[r2SCAN on r2SCAN+rVV10 geometries] bare hexagonal La₂O₃(0001) surface, F atom (bonded to 3 La of the surface; F-surface La 2.51 to 2.62 Å; one of 2 alike) of reacted hexafluorobutadiene (split into 3 × F (on La) and C4F3 (on La and O)), θ = 0.83 nm⁻² (remark: other products may be lower; a little less sure, as it converged slowly): final-state Bader charge of F, including the core-hole charge = -0.04 e, change in adsorbate Bader electron population from the ground state to the core-hole state (overestimates electron transfer) = 0.14
[r2SCAN on r2SCAN+rVV10 geometries] Si(100)-(2×1) slab with one NH₂ at the same end of every dimer in a row and one H at the opposite end, F atom (bonded to Si; 0.1 Å above the adsorbate-free surface's top heavy atom; one of 3 alike) of intact adsorbed SiF4, θ = 0.85 nm⁻²: initial-state Bader charge of F (no core hole) = -0.85 e, final-state Bader charge of F, including the core-hole charge = -0.03 e, change in adsorbate Bader electron population from the ground state to the core-hole state (overestimates electron transfer) = 0.12, initial-state F 1s CLS range over like atoms (max − min) = 0.30 eV
[r2SCAN on r2SCAN+rVV10 geometries] pristine β-Si₃N₄(0001), F atom (in F3W; bonded to W, and to Si of the surface) of the adsorbed product of the step WF5* → WF4* + F* (earlier: WF6 dissociates at its bond to F), θ = 0.67 nm⁻² (remark: the surface is metastable, as it has a lower form; the product may have lower forms): initial-state Bader charge of F (no core hole) = -0.83 e, final-state Bader charge of F, including the core-hole charge = -0.05 e, change in adsorbate Bader electron population from the ground state to the core-hole state (overestimates electron transfer) = 0.27
[r2SCAN on r2SCAN+rVV10 geometries] fluorinated m-HfO₂(001) with 7.6 bridging F/nm², F atom (bonded to Mo; F-Mo 1.83 Å) of intact adsorbed MoF6, θ = 0.95 nm⁻² (remark: one of several forms of this termination; the surface is metastable, as it has a lower form; partly dissociated, with a bond stretched by over 18%; at best metastable, as a reacted form is lower): initial-state Bader charge of F (no core hole) = -0.51 e